Calculated properties

a HfZrO4(010) slab (Cmmm) (13.8 Å film) was studied in HSE06@PBE, where its ionization energy equals 8.64 eV.
Ge2Bi2S5 (Cm) was studied in PET-OMat-S (machine-learned potential), where its formation energy from the elements equals -0.26 eV/atom.
InGa7As7Se (P1) (close pair) was studied in DFT (LDA) (remark: doubtful: it includes the strain energy of another functional's geometry), where its defect–defect interaction energy (negative if attractive) equals 0.130 eV.
Within DFT-PBEsol, an Al dopant on a Si site (next to 3 Nb, 9 Si and 2 Ta) in Ta2NbSi6 (C222) (16.7% Al) is found to have an electronic DOS in a window of about ±0.4 eV centered on the Fermi energy of 0.262 states/eV per atom.
A neutral vacant W site in NbWS4 (P-6m2) (24-atom cell, from the pure elements) was studied in PBE+D3(BJ), where its E_form equals 6.33 eV.
The (11-20) surface of SnSiC2 (P3m1) (8.4 Å film) was studied in PBE+D3(BJ) (remark: doubtful: it includes the strain energy of another functional's geometry), where its E_surf equals 1.97 J m-2.
Within DFT-PBE, a FeCoNi(100) slab (Imm2) (5.0 Å film) is found to have an average nearest-neighbor distance of 2.401 Å, a geometric slab thickness excluding atomic radii of 3.588 Å and a shortest nearest-neighbor distance of 2.353 Å.
Within DFT-PBEsol, InGa2Al2As5 (R3m) is found to have a V/N of 23.8 Å³ per atom.